Compound & Case & Method & Remark & Result \\
\hline
aqueous cleavage of the Si-O bond of SiF2-O in the ring SiF2O(SiH2O)4 (a cluster model of SiO2) by acid hydrolysis with H3O⁺ & 3 additional explicit water molecules, 1 M etchant, associative mechanism & LC-ωPBE-D3(BJ)/SMD//B3LYP-D4 & this method missed its lab check; probably too high, as the hydronium must stay beside the bond & G(INT3, adduct) − G(separated reactants) at 25 °C 71.0 kJ/mol; Gibbs free energy of the fourth transition state (Si-O bond cleavage) relative to the separated reactants at 25 °C 78.8 kJ/mol; ΔG of the product complex vs. separated reactants (25 °C) 53.3 kJ/mol \\
cleavage of the Si–N bond of the silicon nitride cluster model Si(NH2)2F-NHSiH3 by H3PO4 in aqueous solution & 2 additional explicit water molecules, 1 M etchant, associative mechanism & PBE0-D3(BJ)/SMD//B3LYP-D4 & this method missed its lab check & G(INT3, adduct) − G(separated reactants) at 25 °C -63.1 kJ/mol; free energy of the adduct INT4 relative to the isolated reactants at 25 °C -64.5 kJ/mol; ΔG of the fifth intermediate (adduct) vs. separated reactants at 25 °C -89.7 kJ/mol; ΔG(TS6, Si–N cleavage) vs. separated reactants at 25 °C -69.7 kJ/mol; ΔG of the product complex vs. separated reactants (25 °C) -90.3 kJ/mol \\